Within r2SCAN+rVV10, calibrated, CoSn3F3 (cobalt tin fluoride) in R3m, No. 160 is found to have a δIS(¹¹⁹Sn) of 2.60 mm/s.